Within RPBE//r²SCAN+rVV10, a neutral Si atom on Ga's site in clean (2×2)-reconstructed GaN(0001) with gallium adatoms (1.05 nm² cell) (remark: r2SCAN+rVV10 missed its lab check; the polar slab has an unscreened field) is found to have a segregation energy from the fifth atomic layer to an adatom's place (negative if favourable) of 1.08 eV, a segregation energy from the fifth atomic layer to the top atomic layer (a site that bears an adatom) (negative if favourable) of 0.00 eV, a segregation energy from the fifth atomic layer to the top atomic layer (a threefold site) (negative if favourable) of 0.48 eV and an E_seg (atomic layer 5 → 3, negative if favorable) of -0.49 eV.
Within transition-state theory on r²SCAN+rVV10, a single W adatom on one layer of pseudomorphic Au on Ru(0001) (remark: not checked against measurements; the adatom is metastable, as it's lower once it enters or rearranges the surface; functionals disagree on its spin; the added element's arrangement is assumed; only a scale, as the barrier is under 3 kT) is found to have a hopping rate per path in the easiest direction at 250 °C of 1.3e+11 s⁻¹ and a hopping rate per path in the easiest direction at 400 °C of 2.5e+11 s⁻¹.
a vacancy on the bcc Mo(110) surface (in a larger cell of 126 sites, ideal cut) was studied in DFT (PBEsol) (remark: the same calculation in r2SCAN missed its lab check on pure metals' adatoms), where its migration barrier along [001] equals 1.21 eV and its migration barrier across [001] equals 1.21 eV.
An O atom (neighbours Ga at 1.85 Å (which has 4 O), Zn at 1.99 Å (4 O), Zn at 2.06 Å (4 O), Zn at 2.40 Å (4 O); 2.82 Å from the defect) at an O vacancy (charge 0; the missing O was bonded to 2 Ga and 1 Zn; nearest metals Ga at 1.4 Å, Ga at 1.6 Å, Zn at 1.7 Å, Ga at 3.1 Å and Ga at 3.5 Å) in amorphous In-Ga-Zn oxide (In:Ga:Zn = 1:1:4) (1 eV broadening, energy scale calibrated to ZnO's measured peak) was studied in LAK with a full core hole on r²SCAN geometries (remark: such values missed their lab check; a learned potential made the glass), where its E_onset (O K-edge, σ = 0.25 Mb) equals 531.96 eV, its O K-edge XAS centroid (528–548 eV) equals 538.25 eV, its oxygen K-edge absorption peak energy (1st of 4 peaks) equals 534.4 eV, its energy of the 2nd of 4 maxima in the oxygen K-edge X-ray absorption spectrum equals 537.4 eV, its hν at O K-edge XAS peak 3 of 4 equals 541.1 eV and its O K-edge NEXAFS peak position (4th of 4) equals 543.4 eV.
The complex formed by substitutional S and O at an interstitial site in diamond cubic Si in No. 227 (charge +1, C1 symmetry, atom: the defect's O, with 2 Si as neighbours) was studied in r2SCAN meta-GGA, where its largest principal self-force constant with all other atoms frozen equals 57.4 eV/Å², its intermediate principal value of the onsite force-constant tensor Φii (all other atoms clamped) equals 4.90 eV/Å² and its minimum principal value of the onsite force-constant tensor Φii (all other atoms clamped) equals 1.72 eV/Å².
Within r2SCAN meta-GGA, a Cl dopant on a N site in wurtzite AlN in No. 186 (remark: this charge state isn't settled) is found to have a shortest Cl–Al bond length, q = -1 of 2.13 Å and a distance of the Cl atom from the lattice site, charge -1 of 0.74 Å.
Within rev-vdW-DF2, the surface reaction N(CH3)2* → CH3NCH2* + H* on the Si-terminated IrSi(011) surface (axes b < a < c) (remark: this method missed its lab check) is found to have an activation energy (Ea) relative to the adsorbed reactant state of 0.67 eV.
Within RPBE//rev-vdW-DF2, the reaction CuCl* + Zn* → ZnCl* + Cu* on Cu(111) (remark: the saddle is only one stage's, and another may be higher; a lower minimum lies just before the saddle; DFT didn't follow the whole path; the top lies below the separated reactants or products) is found to have a reaction barrier referenced to the separately adsorbed reactants of -0.25 eV.
The removal of one surface atom as IrCl3(g) on Cl-adsorbed Ir(111) (θ = 15.7 Cl/nm², initially adsorbate-free surface) (0.76 nm² cell) was studied in RPBE//r²SCAN+rVV10 (remark: not checked against measurements; a rebuilt layer, which a real surface needn't reach; an upper bound), where its lowest removal energy found among the sites, with any ligands supplied by the surface equals 1.32 eV.
Within transition-state theory on r²SCAN+rVV10, the reaction Si-C + H2 → Si-H + H-C of one molecule with one Si-C bond in amorphous SiOCN with 11% H (modelled as Si40O40N18C10H14) (at one 1.98 Å bond picked for a low transition state, with the attacked Si bonded to 2 O, 1 N and 1 C, and the leaving C to 2 H and 2 Si at angles of 97°, 109° and 140° to the bond) (remark: not checked against measurements; the glass is a bond-switching model; other bonds change too; no tunnelling or back reaction) is found to have a common logarithm of the preexponential factor A in s⁻¹ (T = 900 °C, zero-point contribution included) of 10.8.
4H-SiC (P63mc) with Ga on 1.56% of the C sites (7.6×10²⁰ cm⁻³) (periodic array of neutral dopants, site beside 4 Si (hexagonal), at the undoped r2SCAN lattice, site symmetry 3m, no spin-orbit coupling) was studied in LAK on r²SCAN geometries (remark: not checked against measurements; another form is close in energy, and other methods may prefer it), where its doping-induced valence band edge shift (aligned at the host cores) equals -0.123 eV, its valence-band-edge spectral weight after doping equals 79 %, its gallium character of the valence band edge equals 1.2 %, its VBM spin splitting (minority − majority) equals 0.019 eV, its host-core-aligned shift of the conduction band minimum (CBM) with doping equals -0.009 eV and its spectral weight PKm(k) of the conduction band edge state equals 97 %.
Within scalar-relativistic r²SCAN, the Cd + Hf system (two neutral atoms in free space) (lowest electronic state found, spin-unrestricted) is found to have a difference between the numbers of majority- and minority-spin electrons at 0.9 Å of 4, a difference between the numbers of majority- and minority-spin electrons at 1 Å of 4, a difference between the numbers of majority- and minority-spin electrons at 1.1 Å of 4, a difference between the numbers of majority- and minority-spin electrons at 1.2 Å of 4, a difference between the numbers of majority- and minority-spin electrons at 1.3 Å of 4 and a difference between the numbers of majority- and minority-spin electrons at 1.4 Å of 4.
Within DFT (PBEsol), Al- and Ta-codoped o-ZrO2 (Pca2₁), Al at 12.5% and Ta at 12.5% of the cation sublattice (stress-free, one quasi-random Zr24Al4Ta4O64 cell) (remark: not checked against measurements) is found to have a direction-averaged optical permittivity of 5.35.
Lu6MoSb2 in No. 189 (r2SCAN structure) was studied in LAK + Boltzmann transport with a constant relaxation time (remark: the same calculation in r2SCAN missed its lab check on Hall coefficients for a constant mean free path; without dispersion, so weakly bound layers or chains may lie too far apart; a component's sign depends on the scattering that is assumed; so anisotropic that a polycrystal's value can lie far from the mean), where its ordinary Hall coefficient for B ∥ a and ωcτ ≪ 1 at 295 K (RH < 0 for electrons) equals -164 ×10⁻¹⁰ m³/C, its RH (ordinary, B → 0, B ∥ c, T = 295 K, negative if electron-like) equals -31.8 ×10⁻¹⁰ m³/C and its directional mean of the ordinary Hall coefficient for ωcτ ≪ 1 at 295 K (RH < 0 for electrons) equals -120 ×10⁻¹⁰ m³/C.
Within r2SCAN meta-GGA, Sc on Si's site at the single Shockley stacking fault (4,2) on (0001) in SiC in P63mc (6H polytype, Zhdanov numbers counted towards the Si face, charge -1) is found to have a QTAIM charge of Sc in the site adjacent to the fault plane of 1.73 e, a dNN(Sc), site closest to fault plane of 2.101 Å, a Bader charge of Sc far from the fault of 1.75 e and a nearest-neighbor distance of Sc far from the fault of 2.106 Å.
the Ti + Ru system (two neutral atoms in free space) (lowest electronic state found, relative to the separate atoms) was studied in scalar-relativistic CCSD(T) (remark: not checked against measurements; less sure, as one determinant describes the pair poorly), where its potential energy of interaction with the atoms 1.3 Å apart equals 14.46 eV, its potential energy of interaction with the atoms 1.4 Å apart equals 5.077 eV and its potential energy of interaction with the atoms 1.5 Å apart equals -0.301 eV.